1. Sm2O3 in C2/m, #12: HSE06 hybrid DFT density 7.76 g/cm³, energy above competing phases 31 meV/atom; vs observed: density = 7.43 g/cm³ (monoclinic)
2. Co2GdP2 in I4/mmm, #139: r2SCAN meta-GGA volume 14.0 Å³/atom